When a single nitrogen vacancy near the interface of fully strained Al<sub>0.25</sub>Ga<sub>0.75</sub>N on (0001)-oriented GaN (4.2 Å into the GaN from interface 1, the Ga face, (0001), of GaN against Al0.25Ga0.75N, total charge +2, reaction: H in the N vacancy → the vacancy + H on a nearby anion) is calculated with r²SCAN (remark: one path at one site in one model; not checked against measurements), the E<sub>a</sub> (forward) is 2.31 eV.
When a Si dangling bond (backed by three Si, a centre of the Pb family) near the interface of SiO<sub>2</sub> on pseudomorphic Si<sub>0.75</sub>Ge<sub>0.25</sub>(110) with the in-plane lattice constant of Si (0.9 Å into the Si0.75Ge0.25 from interface 1, total charge 0, reaction: Si-H + H2O → Si-OH + H2) is calculated with r²SCAN+rVV10 (remark: one path at one site in one model; not checked against measurements), the E<sub>a</sub> (forward) is 1.52 eV, the activation energy of the reverse reaction is 1.88 eV and the reaction energy ΔE<sub>r</sub> (E<sub>FS</sub> − E<sub>IS</sub>) is -0.36 eV.
When an O vacancy near the interface of amorphous SiO2 on β-Ga2O3(-201) (1.0 Å into the β-Ga2O3 from interface 1, total charge +2, reaction: H in the O vacancy + H on a nearby anion → the vacancy + H2) is calculated with r²SCAN (remark: one path at one site in one model; not checked against measurements), the E<sub>a</sub> (forward) is 1.37 eV, the activation energy of the reverse reaction is 1.29 eV and the reaction energy ΔE<sub>r</sub> (E<sub>FS</sub> − E<sub>IS</sub>) is 0.07 eV.
When a regular Al-Sn bond near the interface of amorphous Al2O3 on SnO(001) (0.7 Å into the SnO from interface 1, total charge 0, reaction: Al-Sn + HF → Al-F + H-Sn) is calculated with r²SCAN+rVV10 (remark: one path at one site in one model; may include a change elsewhere in the stack; more than one step, with one saddle converged; not checked against measurements), the E<sub>a</sub> (forward) is 1.65 eV.
We ran HSE on an interfacial Si dangling bond with two Si and one Ge neighbours at HfO<sub>2</sub>/SiO<sub>2</sub> on Si<sub>0.75</sub>Ge<sub>0.25</sub>(001) coherently strained to Si (0.4 Å into the Si0.75Ge0.25 from interface 1, the upper (001) face of Si0.75Ge0.25 against SiO2, total charge 0, reaction: Si-H + H2O → Si-OH + H2) (remark: one path at one site in one model; the molecule starts bonded to another atom; not checked against measurements) and found that its E<sub>a</sub> (forward) is 3.01 eV.
When oxygen vacancy near the SiO<sub>2</sub>/Si(110) interface (2.6 Å into the amorphous SiO2 from interface 1, total charge 0, reaction: Si-Si + H2 → Si-H + H-Si) is calculated with r²SCAN (remark: one path at one site in one model; may include a change elsewhere in the stack; not checked against measurements), the E<sub>a</sub> (forward) is 2.16 eV, the activation energy of the reverse reaction is 2.93 eV and the reaction energy ΔE<sub>r</sub> (E<sub>FS</sub> − E<sub>IS</sub>) is -0.77 eV.
When O-vacancy defect near the interface of an amorphous Hf<sub>0.5</sub>Zr<sub>0.5</sub>O<sub>2</sub> film on amorphous SiO<sub>2</sub> (5.6 Å into the amorphous Hf0.5Zr0.5O2 from interface 1, total charge +1, reaction: H in the O vacancy → the vacancy + H on a nearby anion) is calculated with HSE (remark: one path at one site in one model; an end point may not be fully relaxed; may include a change elsewhere in the stack; not checked against measurements), the E<sub>a</sub> (forward) is 2.58 eV, the activation energy of the reverse reaction is 0.48 eV and the reaction energy ΔE<sub>r</sub> (E<sub>FS</sub> − E<sub>IS</sub>) is 2.10 eV.
When an N dangling bond (backed by three Ga) near the interface of Al2O3 on Al0.25Ga0.75N(0001) (1.0 Å into the Al0.25Ga0.75N from interface 2, the N face, (000-1), of Al0.25Ga0.75N against Al2O3, total charge 0, reaction: N-H → bare N + H on a nearby anion) is calculated with r²SCAN (remark: one path at one site in one model; not checked against measurements), the E<sub>a</sub> (forward) is 1.75 eV, the activation energy of the reverse reaction is 0.08 eV and the reaction energy ΔE<sub>r</sub> (E<sub>FS</sub> − E<sub>IS</sub>) is 1.67 eV.
We ran r²SCAN on a Ga dangling bond (backed by two Sb and one O) near the interface of Al2O3 on Ga-terminated GaSb(001) (0.2 Å into the GaSb from interface 1, the upper cation-terminated (001) face of GaSb against Al2O3, total charge 0, reaction: Ga• + HF → Ga-F + H) (remark: one path at one site in one model; the released atom ends up bonded, not free; an end point may not be fully relaxed; the climb out of an intermediate well exceeds this barrier; a higher saddle may be missing; more than one step, with one saddle converged; the path dips below its start; the reactants have a lower arrangement; not checked against measurements) and found that its E<sub>a</sub> (forward) is 0.72 eV.
We ran RPBE on an O vacancy near the interface of SiO2 on 4H-SiC(11-20) (1.2 Å into the amorphous SiO2 from interface 1, total charge 0, reaction: Si-Si + H2 → Si-H + H-Si) (remark: one path at one site in one model; not checked against measurements) and found that its E<sub>a</sub> (forward) is 1.52 eV, its activation energy of the reverse reaction is 2.10 eV and its reaction energy ΔE<sub>r</sub> (E<sub>FS</sub> − E<sub>IS</sub>) is -0.58 eV.
When an O vacancy near the SiO<sub>2</sub>/strained-Si<sub>0.5</sub>Ge<sub>0.5</sub>(001) interface, strain set by Si (2.0 Å into the amorphous SiO2 from interface 1, total charge 0, reaction: Si-Si + HF → Si-F + H-Si) is calculated with r²SCAN (remark: one path at one site in one model; an end point may not be fully relaxed; more than one step, with one saddle converged; not checked against measurements), the E<sub>a</sub> (forward) is 1.06 eV.
We ran RPBE on Si dangling bond back-bonded to two Si and one O near the Al<sub>2</sub>O<sub>3</sub>/Si(001) interface (0.6 Å into the Si from interface 2, the lower (001) face of Si against Al2O3, total charge 0, reaction: Si-H → H in one of that atom's back bonds) (remark: one path at one site in one model; the same calculation in HSE06 missed its lab check) and found that its E<sub>a</sub> (forward) is 1.91 eV, its activation energy of the reverse reaction is 0.06 eV and its reaction energy ΔE<sub>r</sub> (E<sub>FS</sub> − E<sub>IS</sub>) is 1.85 eV.
When an AsGaIn≡As• centre near the interface of Al<sub>2</sub>O<sub>3</sub> on As-terminated In<sub>0.5</sub>Ga<sub>0.5</sub>As(001) (1.3 Å into the In0.5Ga0.5As from interface 1, the upper As-terminated (001) face of In0.5Ga0.5As against Al2O3, total charge 0, reaction: As• + NH3 → As-NH2 + H) is calculated with r²SCAN+rVV10 (remark: one path at one site in one model; the released atom ends up bonded, not free; an end point may not be fully relaxed; may include a change elsewhere in the stack; more than one step, with one saddle converged; not checked against measurements), the E<sub>a</sub> (forward) is 3.01 eV.
We ran HSE on a regular Si-O bond near the interface of SiO2 on GaN(1-100) (1.3 Å into the amorphous SiO2 from interface 1, total charge 0, reaction: Si-O + HF → Si-F + H-O) (remark: one path at one site in one model; an end point may not be fully relaxed; not checked against measurements) and found that its E<sub>a</sub> (forward) is 1.69 eV, its activation energy of the reverse reaction is 0.73 eV and its reaction energy ΔE<sub>r</sub> (E<sub>FS</sub> − E<sub>IS</sub>) is 0.96 eV.
We ran HSE on Ge dangling bond back-bonded to two Ge and one O near the HfO<sub>2</sub>/Ge(001) interface (0.4 Å into the Ge from interface 2, the lower (001) face of Ge against HfO2, total charge -1, reaction: Ge-H + H in a bond of the channel → bare Ge + H2) (remark: one path at one site in one model; the bonds that change differ from those named; may include a change elsewhere in the stack; the reactants have a lower arrangement; not checked against measurements) and found that its E<sub>a</sub> (forward) is 0.78 eV.
When an O vacancy near the interface of amorphous Al2O3 on amorphous SiO2 (0.5 Å into the amorphous SiO2 from interface 1, total charge +2, reaction: H in the O vacancy + H on a nearby anion → the vacancy + H2) is calculated with HISS (remark: one path at one site in one model; an end point may not be fully relaxed; not checked against measurements), the E<sub>a</sub> (forward) is 1.56 eV.
We ran RPBE on an O vacancy near the interface of amorphous Al<sub>2</sub>O<sub>3</sub> on monolayer MoS<sub>2</sub> (2.1 Å into the amorphous Al2O3 from interface 1, total charge 0, reaction: the O vacancy + H2 → 2 H on its cations) (remark: one path at one site in one model; may include a change elsewhere in the stack; not checked against measurements) and found that its E<sub>a</sub> (forward) is 0.60 eV, its activation energy of the reverse reaction is 1.28 eV and its reaction energy ΔE<sub>r</sub> (E<sub>FS</sub> − E<sub>IS</sub>) is -0.68 eV.
When a Ga dangling bond (backed by three N) near the interface of Si3N4 on the polar faces of GaN (0.6 Å into the GaN from interface 1, the Ga face, (0001), of GaN against Si3N4, total charge 0, reaction: Ga• + HF → Ga-F + H) is calculated with RPBE (remark: one path at one site in one model; the released atom ends up bonded, not free; an end point may not be fully relaxed; more than one step, with one saddle converged; not checked against measurements), the E<sub>a</sub> (forward) is 0.00 eV.
When a Si dangling bond back-bonded to three Si atoms near the HfO<sub>2</sub>/Si(001) interface (0.6 Å into the Si from interface 1, the upper (001) face of Si against HfO2, total charge -1, reaction: Si-H → H in one of that atom's back bonds) is calculated with HISS (remark: one path at one site in one model; a carrier stays in the bands, so the reacting atoms have another charge; the same calculation in HSE06 missed its lab check), the E<sub>a</sub> (forward) is 1.65 eV, the activation energy of the reverse reaction is 0.15 eV and the reaction energy ΔE<sub>r</sub> (E<sub>FS</sub> − E<sub>IS</sub>) is 1.50 eV.
We ran r²SCAN+rVV10 on a trivalent silicon center bonded to two Si and one O near the interface of (001) silicon with a SiO<sub>2</sub> interlayer capped by HfO<sub>2</sub> (model 2) (0.5 Å into the Si from interface 1, the upper (001) face of Si against SiO2, total charge 0, reaction: Si• + HCl → Si-Cl + H) (remark: one path at one site in one model; not checked against measurements) and found that its E<sub>a</sub> (forward) is 0.53 eV, its activation energy of the reverse reaction is 0.42 eV and its reaction energy ΔE<sub>r</sub> (E<sub>FS</sub> − E<sub>IS</sub>) is 0.11 eV.
When a dangling bond on an N atom bonded to two Si, near the Si<sub>3</sub>N<sub>4</sub>–Si(001) interface (3.0 Å into the amorphous Si3N4 from interface 1, total charge 0, reaction: N-H + H′2 → N-H′ + HH′) is calculated with r²SCAN (remark: one path at one site in one model; not checked against measurements), the E<sub>a</sub> (forward) is 2.01 eV.
When a threefold-coordinated Ga atom with one dangling bond and three N neighbours, near the interface between HfO<sub>2</sub> and GaN(0001) (0.7 Å into the GaN from interface 1, the Ga face, (0001), of GaN against HfO2, total charge 0, reaction: Ga• + HF → Ga-F + H) is calculated with r²SCAN+rVV10 (remark: one path at one site in one model; the released atom ends up bonded, not free; not checked against measurements), the E<sub>a</sub> (forward) is 0.75 eV.